Calculated properties

4H-SiC (P63mc), interstitial C next to interstitial O, net spin 1 μB at charge -1 and 0 μB at charge -2 | r²SCAN (remark: this method missed its lab check) | transition level above valence band (-1/-2) 2.57 eV | transition level below conduction band (-1/-2) 0.04 eV
monoclinic ZrO2 (P21/c), Ir on Zr's site, net spin 4 μB at charge +3 and 3 μB at charge +2 | HISS (remark: the spin is unsure; the host itself traps this carrier about as well; this method missed its lab check) | transition level above valence band (+3/+2) 0.77 eV | transition level below conduction band (+3/+2) 5.37 eV
AlN (aluminum nitride), Al-site Mo, net magnetization 4 μB (q = -1), 5 μB (q = -2) | HISS (remark: this method missed its lab check) | transition level above valence band (-1/-2) 5.63 eV | transition level below conduction band (-1/-2) 0.99 eV
ZnO (zinc oxide), Ag-N pair (Ag_Zn–N_O), global-minimum configuration found for each charge state | DD-r²SCAN (remark: its two charges lie on unlike sites or axes; not checked against measurements) | transition level above valence band (+2/0) 1.28 eV | pressure coefficient of the transition level's height above the valence band (+2/0) -48 meV/GPa | pressure coefficient of the transition level's depth below the conduction band (+2/0) 64 meV/GPa
cubic GaAl₃P₄ (gallium aluminum phosphide) (P4̄3m, No. 215), Zn in an interstitial position, alloy with an ordered atomic arrangement | r²SCAN with HSE06 band edges (remark: a lower state may be missing; the guest may have taken a host atom's site) | transition level above valence band (+2/0) 1.41 eV | transition level below conduction band (+2/0) 0.90 eV
cubic Al4 As1 Sb3 (P4̄3m, No. 215), Ag in an interstitial position, alloy with an ordered atomic arrangement | DD-RSH-CAM (remark: a lower state may be missing; spin-orbit coupling matters here, and is left out; a less sure level; may be too deep; less sure for a partly filled d or f shell; this method missed its lab check) | transition level above valence band (+1/0) 1.40 eV | transition level below conduction band (+1/0) 0.07 eV
m-HfO₂, N-vacancy pair (N_O–V_O), 3-fold Hf-coordinated O site (mean distance 2.08 Å) and 3-fold Hf-coordinated O site (mean distance 2.08 Å), total magnetic moment 1 μB for q = +2 and 0 μB for q = +1, metastable configuration for q = +1 | r²SCAN (remark: one charge is never the lowest (negative U); this method missed its lab check) | transition level above valence band (+2/+1) 1.13 eV | transition level below conduction band (+2/+1) 3.45 eV
MgO (magnesium oxide), Li-Na pair (Li_Mg–Na_Mg), global-minimum configuration found for each charge state | HSE (remark: not checked against measurements) | transition level above valence band (0/-1) 0.60 eV | pressure coefficient of the transition level's height above the valence band (0/-1) -1 meV/GPa | pressure coefficient of the transition level's depth below the conduction band (0/-1) 65 meV/GPa
rutile SnO2 (P42/mnm), vacancy of Sn, net spin 1 μB at charge -3 and 0 μB at charge -4 | HISS (remark: an unsure charge correction; this method missed its lab check) | transition level above valence band (-3/-4) 3.15 eV | transition level below conduction band (-3/-4) 0.90 eV
α-quartz GeO₂, Au in an interstitial position | G₀W₀@r²SCAN + r²SCAN relaxation energies (remark: a lower state may be missing; spin-orbit coupling matters here, and is left out; less sure for a partly filled d or f shell; the host's gap may be too narrow; not converged with the cell's size; not checked against measurements) | transition level above valence band (+1/-1) 5.24 eV
Si, Pt-C pair (Pt_Si–Cᵢ), net magnetization 1 μB (q = +1), 0 μB (q = 0), metastable geometry for q = +1 | HSE (remark: the same atoms are lower as another defect; the spin is unsure) | transition level above valence band (+1/0) 0.12 eV | transition level below conduction band (+1/0) 1.02 eV
c-BN, B-site Ir | r²SCAN with HSE06 band edges (remark: spin-orbit coupling matters here, and is left out; less sure for a partly filled d or f shell; a charge may not be stable; the host's gap may be too narrow) | transition level above valence band (-1/-2) 5.65 eV | transition level below conduction band (-1/-2) 0.14 eV
cubic MgZn₇Se₈ (magnesium zinc selenide) (F4̄3m, No. 216), Mn in an interstitial position, alloy with an ordered atomic arrangement | r²SCAN with HSE06 band edges (remark: a lower state may be missing; less sure for a partly filled d or f shell; the host's gap may be too narrow) | transition level above valence band (+2/+1) 1.82 eV | transition level below conduction band (+2/+1) 0.68 eV
cubic MgZn₃Se₄ (magnesium zinc selenide) (P4̄3m, No. 215), Ta in an interstitial position, alloy with an ordered atomic arrangement | DD-RSH-CAM (remark: a lower state may be missing; spin-orbit coupling matters here, and is left out; less sure for a partly filled d or f shell; this method missed its lab check) | transition level above valence band (+3/+2) 0.80 eV | transition level below conduction band (+3/+2) 2.57 eV | transition level above valence band (+2/+1) 2.62 eV | transition level below conduction band (+2/+1) 0.75 eV
tetragonal GaAlSb₂ (gallium aluminum antimonide) (P4̄m2, No. 115), Cu in an interstitial position, alloy with an ordered atomic arrangement | DD-RSH-CAM (remark: a lower state may be missing; spin-orbit coupling matters here, and is left out; a less sure level; not converged with the cell's size; less sure for a partly filled d or f shell; this method missed its lab check) | transition level above valence band (+1/0) 1.10 eV | transition level below conduction band (+1/0) 0.06 eV
α-Al₂O₃, O-site C, net magnetization 0 μB (q = +6), 1 μB (q = +5), metastable geometry for q = +6 | HISS (remark: it has rearranged away from the named sites; one charge is never the lowest (negative U); the same atoms are lower as another defect; an unsure charge correction; this method missed its lab check) | transition level above valence band (+6/+5) 1.64 eV | transition level below conduction band (+6/+5) 7.80 eV
HfZrO₄ (hafnium zirconium oxide) (Pc, No. 7), Mg-Sc pair (Mg_Hf–Sc_Hf), ordered alloy, ground-state structure in each charge state | r²SCAN (remark: the pair may not be bound; its two charges lie on unlike sites or axes; not checked against measurements) | transition level above valence band (-1/-3) 0.81 eV | pressure coefficient of the transition level's height above the valence band (-1/-3) 4 meV/GPa | pressure coefficient of the transition level's depth below the conduction band (-1/-3) 9 meV/GPa
orthorhombic Sb2Se3 (Pnma), P on Se's site, on the 4c site with 3 Sb neighbours at a mean 2.87 Å | r²SCAN+rVV10 with HSE06 band edges (remark: this method missed its lab check) | transition level above valence band (+1/-1) 0.58 eV | transition level below conduction band (+1/-1) 0.83 eV
zircon (ZrSiO₄), Ru in an interstitial position | r²SCAN with HSE06 band edges (remark: a lower state may be missing; less sure for a partly filled d or f shell; a charge may not be stable; the host's gap may be too narrow) | transition level above valence band (+2/+1) 3.96 eV | transition level below conduction band (+2/+1) 2.49 eV | transition level above valence band (+1/0) 4.08 eV | transition level below conduction band (+1/0) 2.37 eV
monoclinic Ga₂O₃, H-O pair (Hᵢ–Oᵢ), net magnetization 0 μB (q = +1), 1 μB (q = 0) | DD-r²SCAN (remark: one charge is never the lowest (negative U)) | transition level above valence band (+1/0) 3.67 eV | transition level below conduction band (+1/0) 1.87 eV
beta-Si₃N₄, Ti-H pair (Ti_Si–Hᵢ), net magnetization 1 μB (q = -2), 0 μB (q = -3), metastable geometry for q = -2 | HISS (remark: the pair isn't bound at some charges; this method missed its lab check) | transition level above valence band (-2/-3) 6.15 eV | transition level below conduction band (-2/-3) 0.48 eV
Si2CN4 (Aea2), Nb on C's site | G₀W₀@r²SCAN + r²SCAN relaxation energies (remark: less sure for a partly filled d or f shell; an unsure finite-size correction; the carriers may be the host's own; a charge may not be stable; the host's gap may be too narrow; not converged with the cell's size; not checked against measurements) | transition level above valence band (-2/-3) 5.13 eV
GaN (gallium nitride), Fe-N pair (Fe_Ga–Nᵢ), net magnetization 4 μB (q = 0), 3 μB (q = -1) | HISS (remark: this method missed its lab check) | transition level above valence band (0/-1) 2.75 eV | transition level below conduction band (0/-1) 1.31 eV
hafnon (HfSiO₄), Si-site Ta | HSE (remark: spin-orbit coupling matters here, and is left out; less sure for a partly filled d or f shell; the host's gap may be too narrow; this method missed its lab check) | transition level above valence band (+1/0) 5.26 eV | transition level below conduction band (+1/0) 1.98 eV | transition level above valence band (0/-3) 6.34 eV | transition level below conduction band (0/-3) 0.91 eV | transition level above valence band (-3/-4) 6.37 eV | transition level below conduction band (-3/-4) 0.87 eV
clausthalite (PbSe), O in an interstitial position | HSE (remark: a lower state may be missing; spin-orbit coupling matters here, and is left out; this method missed its lab check) | transition level above valence band (0/-2) 0.24 eV | transition level below conduction band (0/-2) 0.48 eV
GaP (gallium phosphide), Ga-site Cu, net magnetization 2 μB (q = 0), 1 μB (q = -1) | HSE | transition level above valence band (0/-1) 0.32 eV | transition level below conduction band (0/-1) 1.94 eV [lab value: GaP (F-43m): defect level above the valence band 0.8 eV (for Cu, acceptor, approximate value), defect level above the valence band 0.53 eV (for Cu, acceptor)]
rhombohedral LaAlO₃, Cu in an interstitial position | DD-RSH-CAM (remark: a lower state may be missing; less sure for a partly filled d or f shell; r2SCAN misplaces the host's 4f levels; the host's gap may be too wide; this method missed its lab check) | transition level above valence band (+3/+2) 0.55 eV | transition level below conduction band (+3/+2) 5.87 eV | transition level above valence band (+2/+1) 3.52 eV | transition level below conduction band (+2/+1) 2.90 eV
zinc-blende CdTe (F-43m), La on Cd's site | DD-RSH-CAM + a hydrogenic model with r²SCAN's band mass (remark: spin-orbit coupling matters here, and is left out; less sure for a partly filled d or f shell; this method missed its lab check) | transition level above valence band (+1/0) 1.95 eV | transition level below conduction band (+1/0) 0.01 eV
hexagonal La₂O₃, La-site C, net magnetization 1 μB (q = -2), 2 μB (q = -3), metastable geometry for q = -3 | HISS (remark: it has rearranged away from the named sites; one charge is never the lowest (negative U); the same atoms are lower as another defect; the host itself traps this carrier about as well; this method missed its lab check) | transition level above valence band (-2/-3) 5.58 eV | transition level below conduction band (-2/-3) 0.31 eV
stibnite Sb2S3 (Pnma), Pd on Sb's site, on the 4c site with 5 S neighbours at a mean 2.70 Å | HSE (remark: less sure for a partly filled d or f shell) | transition level above valence band (+1/0) 0.22 eV | transition level below conduction band (+1/0) 1.62 eV | transition level above valence band (0/-1) 0.61 eV | transition level below conduction band (0/-1) 1.23 eV | transition level above valence band (-1/-3) 1.34 eV | transition level below conduction band (-1/-3) 0.49 eV
monoclinic InGaZnO₄ (indium gallium zinc oxide) (P2/m, No. 10), F-Li pair (F_O–Li_Zn), no cation disorder, O site with first shell of 3 In + 1 Zn at mean distance 2.12 Å, net spin moment 2 μB in charge state +2 and 1 μB in charge state +1 | HSE (remark: one charge would lose its carrier to a band) | transition level above valence band (+2/+1) -0.08 eV | transition level below conduction band (+2/+1) 3.10 eV
Ga3AlP4 (P-43m), Li on Al's site, an ordered alloy | HSE (remark: a charge may not be stable) | transition level above valence band (+4/0) 0.16 eV | transition level below conduction band (+4/0) 2.13 eV